| Formula | Space group | System | Theory | Result |
|---|---|---|---|---|
| barium ditelluride (BaTe2) | I4/mcm | (001) in-plane biaxial strain of -1% | DFT (PBEsol) | mean atomic volume 36.8 A^3/atom |
| AlBNP | P3m1 | pressurized to 5 GPa | HSE06@PBE | calculated Eg 2.03 eV |
| PtNi4Si10 | R-3m | - | DFT (PBE) | density of states within about 0.4 eV of the Fermi energy 0.286 states/eV per atom |
| ScMnNi2P2 | Pmn21 | (001) in-plane biaxial strain of +1% | DFT (PBEsol) | mean atomic volume 12.6 A^3/atom |